Formula, Space group, Case, Theory, Remark, Formation enthalpy [eV]
Cs3KCl4, Cmmm, "neutral vacancy on the Cs sublattice (VCs) (site 2 of 2), 32-atom cell, from the pure elements", PET-OMat-S (machine-learned potential), -, 3.20
Sr2ScO3F, P4/nmm, "neutral vacancy on the F sublattice (VF), 28-atom cell, from the pure elements", DFT-PBEsol, -, 6.16
Ca3AuIn3Ge2, P31m, "neutral B interstitial (B(i)), 27-atom cell, from the pure elements", DFT-PBEsol, -, 2.95
FrLiPo, P4/nmm, "neutral Cu interstitial (Cu(i)), 24-atom cell, from the pure elements", optB86b-vdW, doubtful: it includes the strain energy of another functional's geometry, 2.99
WMo3S2Se6, Pm, "neutral vacancy on the S sublattice (VS) (next to 1 Mo and 2 W), 24-atom cell, from the pure elements", SCAN+rVV10, doubtful: it includes the strain energy of another functional's geometry, 3.76
Be5Zn5S8Te2, Cm, "neutral Zn-on-Be antisite defect (ZnBe) (site 3 of 5), 40-atom cell, from the pure elements", hybrid DFT (HSE06), -, 0.28
Sr5Ga5Bi, P-6m2, "neutral Sr vacancy (14-fold site), 33-atom cell, from the pure elements", DFT-PBEsol, -, 0.81
LiZrRhSn, F-43m, "neutral Rh vacancy, 32-atom cell, from the pure elements", rVV10, doubtful: it includes the strain energy of another functional's geometry, 3.29
WTi5C4Si2, P3m1, "neutral Ti vacancy (site 5 of 5), 48-atom cell, from the pure elements", GAM, doubtful: it includes the strain energy of another functional's geometry, 5.95
Ta2Nb4C3N3, P-3m1, "neutral interstitial C (C(i)), 48-atom cell, from the pure elements", r2SCAN+SOC, doubtful: it includes the strain energy of another functional's geometry, 4.44
MnPd14Ga, P4/mmm, "neutral H interstitial (H(i)), 32-atom cell, from the pure elements", DFT-PBEsol, -, -0.32
In6Ga2As5Sb3, Cm, "neutral Sb vacancy (site 1 of 3), 32-atom cell, from the pure elements", SOGGA11, doubtful: it includes the strain energy of another functional's geometry, 1.31
Zr8Bi, I4/mmm, "neutral vacancy on the Zr sublattice (VZr) (next to 1 Bi and 11 Zr), 27-atom cell, Zr-rich", r2SCAN+SOC, doubtful: it includes the strain energy of another functional's geometry, 2.33
Li3TaO4, C2/m, "neutral Ta vacancy, 48-atom cell, from the pure elements", optB88-vdW, doubtful: it includes the strain energy of another functional's geometry, 15.86
BaMg4In8, C2/m, "neutral vacancy on the Mg sublattice (VMg), 26-atom cell, from the pure elements", PET-MAD-S 1.6 (machine-learned potential), -, 0.48
TaNb2MoCo8, Cm, "neutral Co vacancy (site 1 of 4), 36-atom cell, from the pure elements", hybrid DFT (HSE06), doubtful: it includes the strain energy of another functional's geometry, 1.40
Zr3InC, Pm-3m, "neutral B interstitial, 40-atom cell, from the pure elements", OFR2, doubtful: it includes the strain energy of another functional's geometry, 0.10
LaPtInGa2, P4/nmm, "neutral vacancy on the La sublattice (VLa), 30-atom cell, from the pure elements", DFT (r2SCAN), -, 4.29
β-sodium azide, -, "neutral interstitial Na (Na(i)), 32-atom cell, N-rich", DFT (LDA), doubtful: it includes the strain energy of another functional's geometry, 2.96
quadruple perovskite AgCu3V4O12, -, "neutral vacancy on the O sublattice (v(O)), 40-atom cell, from the pure elements", r2SCAN+D3(BJ), doubtful: it includes the strain energy of another functional's geometry, 2.80
LiZnBO3, P-1, "neutral vacancy on the O sublattice (VO) (site 5 of 6), 48-atom cell, from the pure elements", r2SCAN-L, doubtful: it includes the strain energy of another functional's geometry, 5.28
HfCrAl6, P4/mmm, "neutral Cr-on-Hf antisite defect (CrHf), 32-atom cell, from the pure elements", hybrid DFT (HSE06), doubtful: it includes the strain energy of another functional's geometry, 1.90
Sn2Te3, R-3m, "neutral H interstitial (H(i)), 35-atom cell, Sn-rich", DFT (LDA), doubtful: it includes the strain energy of another functional's geometry, 0.34
InAlAsSb, P3m1, "neutral Al-on-Sb antisite defect (AlSb), 36-atom cell, from the pure elements", DFT (LDA), doubtful: it includes the strain energy of another functional's geometry, 2.19